γ-TiAl(110), Al termination, with Cl in a subsurface interstitial site, indices of the four-atom cell, 1.5 Cl atoms/nm², most stable site up to 2.15 Å deep; rev-vdW-DF2 (remark: metastable, as a structure with a displaced host atom lies lower); maximum relaxation distance of any host atom 0.85 Å; host deformation energy 2.62 eV
zinc-blende GaSb in F-43m, interstitial Al, charge +1, no free-carrier scattering, 1e20 defects/cm³; r²SCAN + T-matrix and Boltzmann transport (remark: this method missed its lab check on dopants that give free carriers; the defect's scattering is probably a little low); lattice thermal conductivity at room temperature with defect scattering from force-constant changes only (defect mass neglected) 21.6 W/(m K)
non-crystalline Ga-Zn oxide of metal composition Ga:Zn = 1:5, Zn atom (neighbours O at 1.89, 1.90 and 1.91 Å; nearest metal Ga at 2.88 Å; 2.32 Å from the defect) at an O vacancy (charge +2; the missing O was bonded to 1 Ga and 3 Zn; nearest metals Zn at 2.3 Å, Zn at 2.4 Å, Zn at 2.5 Å, Ga at 3.1 Å and Zn at 3.4 Å); HSE06 ΔSCF on r²SCAN geometries (remark: not checked against measurements; a learned potential made the glass; includes a lasting rearrangement of the glass; without the cell's charged background, about 0.2 eV higher per unit of positive charge); Zn 2p XPS binding energy shift vs. the mean over Zn atoms in the defect-free film 1.11 eV
amorphous In-Ga-Zn oxide (In:Ga:Zn = 10:1:1), In atom (bonded to 6 O; 3.89 Å from the defect) at interstitial H (charge -1; as H on metal; nearest metals In at 1.9 Å, In at 2.0 Å, Zn at 2.5 Å, In at 3.0 Å and In at 3.6 Å); r2SCAN (remark: such values missed their lab check, which had only other elements; a learned potential made the glass; usually not the lowest form at this charge; the sign means little, as η is near 1); ¹¹⁵In nuclear quadrupole coupling constant (C_Q) -169 MHz; asymmetry ηQ of the quadrupole coupling tensor 0.97
H-terminated Ge(100)-(2×1) (one H per dimer atom), band of the C-H stretch of CH3 bonded to N (the higher in wavenumber of 2 such; one mode per cell) at the reacting site after the step Ge-H* + Hf(NEtMe)4 → Ge-NEtMe* + HfH(NEtMe)3, simulation cell of 1.3 nm²; r²SCAN+rVV10 (remark: not checked against measurements; the product may have lower forms); out-of-plane IR intensity per cell 21 km/mol
near-interface C_Si in SiO₂/4H-SiC (polar faces), a-SiO₂/4H-SiC(000-1) C-face, interface 2, 5.2 Å into the a-SiO₂, site bonded to 4 O; HISS (remark: one site in one model; one charge is only metastable; the same calculation in HSE06 missed its lab check); E(0/-1) − EV in terms of the 4H-SiC valence band edge 5.89 eV
Ru(acac)2(CO)₂* → Ru(acac)2(CO)* + CO* step on ruthenium (0001) bearing 12.6 adsorbed Si atoms per nm², 1.59 nm² cell, acac: acetylacetonate; RPBE//rev-vdW-DF2 (remark: the surface itself rearranges; an adsorbed state may be short-lived; the layer has a lower arrangement that the search missed; the search may have missed a lower arrangement of the layer; DFT didn't follow the whole path; the reactant is unbound in this method, so this means little); intrinsic activation energy of the surface step, from the adsorbed reactant 1.54 eV
rearranged form of bare monoclinic HfO2(001), then modified (O replaced by 2 F: 5.7 per nm²), recoil ejection of HfF4 from the surface, kick along the outward normal to the group HfF4 as a whole with ligands that it shared with its neighbours, which has 3 Hf-O and 3 F-Hf bonds to the surface and whose Hf lies 1.69 Å below the highest atom, 1.06 nm² cell at 0 K; r²SCAN molecular dynamics (remark: not checked against measurements; may be off, as the trajectory didn't conserve energy well); estimated asymptotic outward kinetic energy of HfF₄ for an initial recoil energy of 11.91 eV 0.77 eV
perovskite SrZrO3 with 4 Sn for Zr in 8 formula units, one quasi-random cell, stress-free, space group P-1, pseudocubic axes a ≤ b ≤ c, single domain at 0 K and fixed strain; PBEsol (remark: not checked against measurements); ΔD/(ε0 ΔE) along a between E = ±1 MV/cm 25.1; induced dipole moment per unit volume along a at 1 MV/cm 2.13 μC/cm2; energy storage density at 1 MV/cm along the a axis 1.06 J/cm³
4H-SiC in P6₃mc, Ga_Si-B_C pair, 4H polytype, charge -1, spin 1/2, on the hexagonal site of Si and the quasi-cubic site of C, about Cs symmetry, nucleus: Si with 3 C at 1.89 to 1.90 Å and 1 B at 1.91 Å, 1.91 Å from the atom with the most spin, mean of 2 alike; HSE06; atomic spin population (Voronoi partitioning) 0.018 electrons; s-orbital spin population in the atom's PAW sphere -0.002 electrons; atomic d spin population ρd (PAW sphere) 0.009 electrons
HfSiO₄ in I4₁/amd, point defect Ni_Hf; DD-RSH-CAM (remark: this method missed its lab check on levels); 0–0 transition energy for electron capture starting from charge state -1 6.59 eV; Franck–Condon shift for electron capture at charge -1 1.61 eV; ⟨ħω⟩ (e⁻ capture, initial q = -1) 75 meV; lower-bound estimate of the Huang–Rhys parameter S for electron trapping in charge state -1 21.4; classical barrier height Eb for radiationless electron capture at defect charge -1 3.86 eV; peak emission energy Eem for electron capture at charge -1 (if radiative) 4.99 eV
the aqueous cleavage of the Al-O bond of [Al(OH)3-OSi(OH)3]⁻ (a cluster model of a silicate of Al) by HCl, 3 further explicit waters, etchant at 1 mol/L, its parts already together, a path on which the metal first binds the new group; ωB97M-V/SMD//B3LYP-D4 (remark: this method missed its lab check; the metal has fewer neighbors than in many solids, so may react far more easily than its film; the metal may hold too few waters; ωB97M-V's barriers on metals are below measured ones; forms with a further bridge, which can be much lower, were left out); gas-phase electronic contribution to the activation free energy at 25 °C 28.2 kJ mol⁻¹; continuum solvation contribution to ΔG‡ at 25 °C 24.6 kJ mol⁻¹; ΔZPE‡ at 25 °C -2.7 kJ mol⁻¹; thermal correction to ΔH‡ at 25 °C (ZPE not included) 0.0 kJ mol⁻¹; entropic contribution (−TΔS‡) to the Gibbs free energy of activation at 25 °C -0.6 kJ mol⁻¹
amorphous In-Ga oxide (In:Ga = 1:5), O atom (bonded to 1 In and 2 Ga at 1.83 to 2.12 Å) (the higher in coupling of 2 such), defect-free, quenched sample 7; LAK on r²SCAN geometries (remark: such values missed their lab check; a learned potential made the glass); nuclear quadrupole coupling constant C_Q of ¹⁷O 4.99 MHz
interstitial oxygen at the commensurate interface between C54-phase TiSi₂(001) and nitrogen-terminated TiN(111), one solute atom per 1.38 nm², matched at 7:19 surface cells, rotated by 4.2°, TiN strained by -3.1% and -3.6%, with a the shortest axis and c the longest; r2SCAN (remark: this method missed its lab check; an idealized interface, with no sites tried inside the TiN; may depend strongly on the coverage; the fracture surfaces are metastable; the host has moments that may be an artifact; the conductor would break within itself first); Rice-Wang change in work of separation per solute atom, solute on the TiN fracture surface (negative if embrittling) 3.35 eV; W_sep(segregated) − W_sep(clean) per unit area, solute on the TiN fracture surface 0.39 J/m^2
substitutional potassium on an tantalum site in a-Ru₃₇Ta₃₇N₂₆, mean across local environments, one per site; RPBE on r²SCAN geometries (remark: not checked against measurements; a learned potential made the glass; only 2 sites gave a value); energy of substitution with K and Ta chemical potentials taken from the bulk elements 3.47 eV
tetragonal polymorph of Hf₀.₅Zr₀.₅O₂ (P42/nmc) with 6.25% of its cation sites taken by Al and 6.25% by Ta, polar-phase (001) in-plane lattice, ε∥ = 0%, this phase in its lowest-energy epitaxial orientation, single quasirandom Hf₁₄Zr₁₄Al₂Ta₂O₆₄ supercell; r²SCAN+rVV10 (remark: the tetragonal cell is distorted, and is tetragonal only on average); average dynamical charge of Al, Born (transverse) 3.26 e; average dynamical charge of Hf, Born (transverse) 5.23 e; average dynamical charge of Zr, Born (transverse) 5.33 e; average dynamical charge of Ta, Born (transverse) 6.23 e; average dynamical charge of O, Born (transverse) -2.61 e
Ga₂O₃ in the amorphous state, Ga atom (bonded to 4 O; 3.42 Å from the defect) at interstitial H (charge +1; as a hydroxyl; nearest metals Ga at 2.5 Å, Ga at 2.5 Å, Ga at 2.6 Å, Ga at 2.8 Å and Ga at 2.8 Å); r2SCAN (remark: such values missed their lab check; a learned potential made the glass); gallium-71 quadrupolar coupling C_Q -12.7 MHz; asymmetry ηQ of the quadrupole coupling tensor 0.74
CH₂* on Ir(111) at an EtCp precoverage of 1.9 nm⁻², A = 1.61 nm²; rev-vdW-DF2 (remark: this method missed its lab check on clean surfaces; an adsorbed state may be short-lived; the clean surface's cell may differ in width); coverage-induced change in adsorption energy from the clean surface (positive if weaker) 0.10 eV
ZnO, point defect Ir_Zn, charge-state-specific ground-state geometry; HSE06 (remark: not checked against measurements); relaxation volume for q = +1, EF at the VBM 9.2 Å3; trace of the relaxation volume tensor for q = +1, EF at the CBM 11.8 Å3; dΔE_f/dε for (001) in-plane biaxial strain (positive in tension), q = +1, εF = 0 at the VBM -171 meV/%; lowest slope of formation energy vs. tensile strain among defect orientations, uniaxial stress along [100], charge +1, Fermi level at the valence band maximum -74 meV/%; max ∂E_form/∂ε for [100] uniaxial stress, tension positive, maximum taken over orientations, charge state q = +1, εF = VBM -35 meV/%
single Hf adatom supported on a MoSe₂ monolayer sheet; PBEsol (remark: the same calculation in r2SCAN+rVV10 missed its lab check on barriers; the adatom is metastable, as it's lower once it enters or rearranges the surface; functionals disagree on its spin); minimum activation energy for surface diffusion by hopping 0.536 eV
0.5 ML O(3-fold hollow)/Mo(110)-(2×1), C atom (in C4H10O3P; bonded to 3 H and C) of reacted BuPO3H2 (split into C4H10O3P (on Mo) and H (on O)), coverage 0.55 × 10¹⁴ cm⁻²; r²SCAN ΔSCF on r²SCAN+rVV10 geometries (remark: not checked against measurements; other products may be lower); initial-state part of the C 1s shift (relative to C bonded to 3 H and C in gaseous BuPO3H2, after adding the adsorbate-free surface's work function) 0.49 eV
Al8SbAs7 in F-43m, interstitial Ru, an ordered alloy; HSE06 (remark: a lower state may be missing; this method missed its lab check on levels); 0–0 transition energy for electron capture starting from charge state +1 0.85 eV; Franck–Condon shift for electron capture at charge +1 0.15 eV; ⟨ħω⟩ (e⁻ capture, initial q = +1) 35 meV; lower-bound estimate of the Huang–Rhys parameter S for electron trapping in charge state +1 4.3; classical barrier height Eb for radiationless electron capture at defect charge +1 0.83 eV; peak emission energy Eem for electron capture at charge +1 (if radiative) 0.70 eV
rearranged form of amorphous InGaZnO4 with OH, then modified (added HF: 3.4 per nm²), recoil ejection of Zn from the surface, kick along the outward normal to the Zn atom, which has 3 Zn-O and 1 Zn-F bonds to the surface and lies 1.29 Å below the highest atom, 1.16 nm² cell at 0 K; r²SCAN molecular dynamics (remark: not checked against measurements; may be off, as the trajectory didn't conserve energy well; a learned potential made the glass); ejection threshold energy, Zn leaving as ZnF(OH) 9.97 eV
Ga dangling bond (backed by two As and one O) with added SH near the interface of Al2O3 on cation-terminated In0.5Ga0.5As(001), within In₀.₅Ga₀.₅As at 0.3 Å from interface 2, formed by Al₂O₃ and the lower In₀.₅Ga₀.₅As(001) surface ending in a cation plane; r2SCAN (remark: one site in one model; one charge is only metastable; a lower structure may be missing; the passivant also bonds to other atoms; the same calculation in HSE06 missed its lab check); E(0/-1) − EV, with EV of In₀.₅Ga₀.₅As 0.88 eV; E(-1/-2) − EV, with EV of In₀.₅Ga₀.₅As 1.10 eV